DFT results

Task: estimate the r2SCAN result for an O atom (bonded to 2 In, 1 Ga and 1 Zn; 2.84 Å from the defect) at interstitial H (charge +1; as a hydroxyl; nearest metals Zn at 2.2 Å, Ga at 2.5 Å, In at 2.7 Å, In at 2.7 Å and In at 2.7 Å) in amorphous 5:1:3 indium-gallium-zinc oxide (remark: not checked against measurements; a learned potential made the glass; the structure isn't a minimum in HSE06; without the cell's charged background, about 0.2 eV higher per unit of positive charge; with the core hole its sign may differ).
Answer: O 1s XPS binding energy shift (initial-state approximation) referenced to the mean of all O sites in the defect-free film 0.52 eV and initial-state O 1s core-level binding energy shift relative to the same atom in the defect-free structure 0.10 eV

Task: estimate the RPBE on rescaled rev-vdW-DF2 geometries result for a substitutional F impurity at a lattice site 4.6 Å beneath the (10-10) surface of Ru (remark: the same calculation in rev-vdW-DF2 missed its lab check on pure metals).
Answer: energy to replace one ruthenium atom with fluorine, referred to gaseous HF less half a molecule of H2 and to solid ruthenium 4.64 eV

Task: estimate the ωB97M-V//ωB97X-D3(BJ) result for the gas-phase dissociation IrCp(CO)(PH3)⁻ → Ir(CO)(PH3) + Cp⁻ (remark: not checked against measurements; the ion is at best metastable; a dipole-bound anion wouldn't show in this basis).
Answer: energy of dissociation at 0 K 1.83 eV

Q: What does r2SCAN + transition-state theory give for V_O in amorphous Ga-Zn-O (Ga:Zn = 1:1 at. ratio) (162-atom sample no. 4) (remark: a learned potential made the glass; not checked against measurements; corrected for the glass's own relaxation)?
A: The lg(D / cm² s⁻¹) at 100 °C, Fermi level at E_C, with trapping at charge 0 is -24.8, the lg(D / cm² s⁻¹) at 200 °C, Fermi level at E_C, with trapping at charge 0 is -19.9, the lg(D / cm² s⁻¹) at 300 °C, Fermi level at E_C, with trapping at charge 0 is -16.8 and the lg(D / cm² s⁻¹) at 400 °C, Fermi level at E_C, with trapping at charge 0 is -14.6.

Q: What does r2SCAN+rVV10 give for La,F-codoped polar orthorhombic Hf0.5Zr0.5O2 (Pca2₁) with La on 6.25% of cation sites and F on 3.12% of anion sites (stress-free, one quasi-random Hf15Zr15La2O62F2 cell)?
A: The mean q_B(La) is 2.17 e, the mean q_B(Hf) is 2.73 e, the mean q_B(Zr) is 2.69 e, the mean q_B(O) is -1.35 e and the mean q_B(F) is -0.81 e.

Q: What does optB88-vdW//r2SCAN+rVV10 give for the reaction MoCl5 → MoCl4* + Cl* at a full inhibitor layer of (dimethylamino)trimethylsilane (bound by SiMe3(NMe2) + H* → SiC3H9* + C2H7N; 2.7 per nm²), less one molecule per cell, on W native oxide, modeled as a-WO3 with 4.1 OH/nm² (1.46 nm² cell) (remark: not checked against measurements; from a constrained structure, not a true saddle; one patch of a glass that a learned potential made)?
A: The apparent activation energy relative to the separated reactants is -0.69 eV, the energy barrier with respect to the adsorbed state is 0.30 eV and the inhibitor-induced shift in transition-state energy (inhibited minus uninhibited surface, each at its best site) is 0.12 eV.

Q: What does HSE06 ΔSCF on r2SCAN+rVV10 geometries give for an O atom (bonded to C, and to Al of the surface) of intact adsorbed butanal on Al2O3 (amorphous, 7.2 surface OH per nm²) (coverage 0.90 per nm²) (remark: one small patch, and a learned potential made the glass; the surface is metastable, as it has a lower form; less sure, as electrons probably drifted into a level that the hole pulls down)?
A: The O 1s XPS peak position on a binding-energy scale zeroed at the adsorbate-free surface's vacuum level and calibrated with one measured line is 538.80 eV and the ΔE_B(O 1s) relative to the substrate line is 2.81 eV.

Task: estimate the r2SCAN+rVV10 result for Hf adatom on free-standing graphene with a divacancy having 4 edge C atoms substituted by N (where it lands).
Answer: net atomic charge of Hf from Bader analysis 1.86 e, Hirshfeld spin moment of Hf 0.89 μB, M_tot 1 μB and shortest Hf–N distance d_min 2.09 Å

Task: estimate the rev-vdW-DF2 result for the H(ad) layer on Sc/Si-terminated ScSi(010) (cell edges c < a < b) (1.16 nm² cell) (remark: the surface itself rearranges; the program warned about an electronic state).
Answer: Φ at 23.2 adsorbates per nm² 4.78 eV and average net Bader charge on each adsorbate at 23.2 nm^-2 -0.62 e

Q: What does LAK ΔSCF on r2SCAN geometries give for an In atom (with a share of the trapped electrons; neighbours O at 2.10, 2.20, 2.20 and 2.41 Å; nearest metal Zn at 2.58 Å; 4.55 Å from the defect) at interstitial H (charge -1; as a hydroxyl; nearest metals Zn at 2.4 Å, Zn at 2.5 Å, Zn at 2.7 Å, In at 3.2 Å and Ga at 3.3 Å) in low-density amorphous InGaZnO4 (5.53 g/cm³) (remark: not checked against measurements; a learned potential made the glass; it may ionize in a larger cell; metals trap two of the electrons, and in HSE06 such forms are almost never as stable as charge +1; includes a lasting rearrangement of the glass; without the cell's charged background, about 0.2 eV higher per unit of positive charge)?
A: The ΔE_B(In 3d) with respect to the pristine-film In average is -0.69 eV.

Task: estimate the transition-state theory on ωB97M-V//PBE0-D3(BJ) result for the gas-phase reaction TaF5 + SiH4 → TaHF4 + SiH3F (remark: not checked against measurements).
Answer: common logarithm of the pseudo-unimolecular rate constant in s⁻¹ at 200 °C with the co-reactant at 100 Pa -4.7, common logarithm of the pseudo-unimolecular rate constant in s⁻¹ at 300 °C with the co-reactant at 100 Pa -3.3 and common logarithm of the pseudo-unimolecular rate constant in s⁻¹ at 400 °C with the co-reactant at 100 Pa -2.4

Task: estimate the rev-vdW-DF2 result for the surface reaction CHNH_ads → CH_ads + NH_ads on RuAl(100), Al termination.
Answer: d_TS(C-N), breaking bond 2.27 Å, imaginary frequency of the transition state (magnitude, rigid slab) 350 cm^-1, net Bader charge of the adsorbate at the transition state -2.65 e and change in forward activation energy on including zero-point energy -0.14 eV

Q: What does r2SCAN + Boltzmann transport with a constant mean free path give for ZrRhP (Pnma) (r2SCAN structure, axes b < a < c) (remark: not checked against measurements; its Fermi surface is small, so slight doping could change this greatly)?
A: The transverse orbital magnetoresistance Δρ/ρ at Bλ = 100 T nm (averaged over three axes) is 7.0 %, the transverse orbital magnetoresistance Δρ/ρ at Bλ = 1000 T nm (averaged over three axes) is 270 %, the orbital Δρ/ρ (B ∥ I, three-axis average, Bℓ = 100 T nm) is 1.3 % and the orbital Δρ/ρ (B ∥ I, three-axis average, Bℓ = 1000 T nm) is 16 %.

Q: What does optB88-vdW//rev-vdW-DF2 give for SiHCl adsorbed on Co(0001) (remark: the same calculation in rev-vdW-DF2 missed its lab check; some starts fell apart, so it may be short-lived)?
A: The formation energy relative to SiH4(g), HCl(g) and H2(g) is -1.89 eV.

Task: estimate the r2SCAN+rVV10 result for a 4-layer stack of WS2 in AbA BcB AbA BcB stacking (sites lettered from the bottom, anions in capitals).
Answer: interlayer distance between the facing atomic planes of layers 1 and 2 from the bottom 3.129 Å, interlayer distance between the facing atomic planes of layers 2 and 3 from the bottom 3.122 Å and interlayer distance between the facing atomic planes of layers 3 and 4 from the bottom 3.131 Å

Task: estimate the ωB97M-V with measured sublimation enthalpies and rev-vdW-DF2's formation energy of the solid result for the overall reaction TiCl4(g) + (4/3) Si3H8(g) = TiSi2(s) + 2 SiCl2(g) + (16/3) H2(g) (remark: this method missed its lab check).
Answer: reaction enthalpy at 298 K 0.95 eV